DFT results

orthorhombic MnFe4Pt3 [Pmm2] was studied in MACE-MPA-0 (machine-learned potential) (remark: not the ground state), where its shear modulus (VRH average) equals 61.61 GPa, its Hill-averaged Young's modulus equals 165.2 GPa, its ν_VRH equals 0.341, its longitudinal acoustic velocity (polycrystalline average) equals 4.429 km s⁻¹, its isotropic aggregate VS equals 2.176 km s⁻¹ and its ΘD (elastic) equals 303.5 K. Within SevenNet-0 (machine-learned potential), MnFe3 [Pmmn] is found to have a shear modulus (VRH average) of 76.72 GPa, a Hill-averaged Young's modulus of 192.6 GPa, a ν_VRH of 0.255, a longitudinal acoustic velocity (polycrystalline average) of 5.210 km s⁻¹, an isotropic aggregate VS of 2.989 km s⁻¹ and a ΘD (elastic) of 447.8 K. Within MACE-MPA-0 (machine-learned potential), monoclinic Ta6FeC3S6 [C2/m] is found to have a shear modulus (VRH average) of 105.6 GPa, a Hill-averaged Young's modulus of 257.8 GPa, a ν_VRH of 0.220, a longitudinal acoustic velocity (polycrystalline average) of 5.502 km s⁻¹, an isotropic aggregate VS of 3.295 km s⁻¹ and a ΘD (elastic) of 443.9 K. Within EAM (force field), Co2PtPd [P4/mmm] is found to have a shear modulus (VRH average) of 65.30 GPa, a Hill-averaged Young's modulus of 177.4 GPa, an elastic stiffness c11 of 315.3 GPa, an elastic stiffness c12 of 135.0 GPa, an elastic stiffness c13 of 185.0 GPa and an elastic stiffness c33 of 238.3 GPa. Within EAM (force field), trigonal Ti4W5 [P-3m1] is found to have a shear modulus (VRH average) of 100.8 GPa, a Hill-averaged Young's modulus of 262.6 GPa, an elastic stiffness c11 of 373.9 GPa, an elastic stiffness c12 of 156.1 GPa, an elastic stiffness c13 of 137.3 GPa and an elastic stiffness c33 of 388.5 GPa. Within DFT-PBEsol, cubic ScGaBr6 [Fm-3m] is found to have a shear modulus (VRH average) of 20.45 GPa, a Hill-averaged Young's modulus of 51.75 GPa, an elastic stiffness c11 of 82.57 GPa, an elastic stiffness c12 of 13.80 GPa and an elastic stiffness c44 of 14.24 GPa. Within PET-OMat-S (machine-learned potential), tetragonal TiTa4Co5 [P4/mmm] is found to have a shear modulus (VRH average) of 45.95 GPa, a Hill-averaged Young's modulus of 127.7 GPa, an elastic stiffness c11 of 235.1 GPa, an elastic stiffness c12 of 139.4 GPa, an elastic stiffness c13 of 194.6 GPa and an elastic stiffness c33 of 271.5 GPa. α-PbO2-type SiO2 was studied in DFT-PBEsol, where its shear modulus (VRH average) equals 220.4 GPa, its Hill-averaged Young's modulus equals 534.3 GPa, its ν_VRH equals 0.212, its longitudinal acoustic velocity (polycrystalline average) equals 11.82 km s⁻¹ and its isotropic aggregate VS equals 7.147 km s⁻¹. In experiments on SiO2 (amorphous), the shear modulus is 32 GPa (293 K), the Poisson's ratio is 0.17 and the transverse speed of sound is 3.76 km/s. In experiments on SiO2 (amorphous, fused quartz), the longitudinal speed of sound is 5.94 km/s (298 K, Brillouin scattering). In experiments on SiO2 (amorphous, vitreous silica), the Young's modulus is 72 GPa.